Calculated properties

formula & symmetry & case & method & result \\
\hline
(OF2)(PF5) & P1 & - & r²SCAN+rVV10 & density ρ 2.47 g/cm^3; signed distance to the hull of all other phases (positive above) 43 meV per atom; cohesive energy (E$_{coh}$) 3.28 eV atom⁻¹ \\
Cs2TlSc(BO3)2 & P21 & - & r²SCAN & density ρ 4.60 g/cm^3; signed distance to the hull of all other phases (positive above) 23 meV per atom; cohesive energy (E$_{coh}$) 5.56 eV atom⁻¹ \\
TaVMn2 & Fm-3m & (211) surface, no spin & r²SCAN & surface energy γ 3.58 J/m² \\
rhombohedral CaScTaNbO$_{3}$N$_{3}$ & R3 & - & HSE & formation energy per atom -2.19 eV atom⁻¹ \\